DFT results

Crystal, Space group, System, Functional, Remark, Density of states within about 0.2 eV of the Fermi level [states/eV per atom]
hexagonal ZrCu2Sn, "P63/mmc, #194", -, HSE, -, 0.134
NbAlF5, Immm, on the lattice of VAlF5, mBEEF, "doubtful: a missing or small moment may come from starting with too little spin, or none", 0.954
rhombohedral Mg2In3, "R-3m, #166", under biaxial strain of -1.5% in the (11-20) plane, optB88-vdW, -, 0.357
trigonal Ru7RhNi2, "P3m1, #156", -, optB88-vdW, -, 0.997